First-principles data

Formula, Space group, System, Functional, Remark, Result
pentamolybdenum trisilicide, #140, 0.2 at.% excess Si, PBEsol + transition-state theory with r2SCAN vibrations, the same calculation in r2SCAN missed its lab check on diffusion in compounds; a lower path may exist, "activation energy for net-transport (non-tracer) diffusion of whole formula units along the c axis at 300 °C 3.46 eV; base-10 logarithm of the formula-unit diffusion coefficient for net, non-tracer transport parallel to c, in cm²/s, at 100 °C -45.2; base-10 logarithm of the formula-unit diffusion coefficient for net, non-tracer transport parallel to c, in cm²/s, at 300 °C -29.0; base-10 logarithm of the formula-unit diffusion coefficient for net, non-tracer transport parallel to c, in cm²/s, at 400 °C -24.4"
scandium trialuminide, #221, stoichiometric crystal, r2SCAN + transition-state theory with r2SCAN vibrations, this method missed its lab check on diffusion in compounds; a lower path may exist, "activation energy for net-transport (non-tracer) diffusion of whole formula units at 300 °C 4.14 eV; lg(D/(cm²/s)) for net, non-tracer transport of entire formula units, T = 100 °C -54.6; lg(D/(cm²/s)) for net, non-tracer transport of entire formula units, T = 300 °C -35.1; lg(D/(cm²/s)) for net, non-tracer transport of entire formula units, T = 400 °C -29.6; D0 for net transport of whole formula units (not tracer) 20 cm²/s; Va of Df.u. (net-transport diffusivity of whole formula units, not tracer) 1.42 atomic volumes"